Simulation summary

formula & case & method & remark & carbon 2p character of the attached electron's orbital in the greatly elongated anion [%] & fluorine 2p character of the attached electron's orbital in the greatly elongated anion [%] & share of the extra electron's orbital in the much stretched anion that lies outside the free atoms' occupied shells [%] & root-mean-square radius of the extra electron's orbital in the much stretched anion [Å] \\
\hline
gaseous C5F12 & name: perfluoropentane & ωB97M-V//ωB97X-D3(BJ) & - & 51 & 38 & 5 & 1.6 \\
gaseous C2HF5 & name: pentafluoroethane & ωB97M-V//ωB97X-D3(BJ) & the ion is at best metastable & 54 & 37 & 4 & 1.5 \\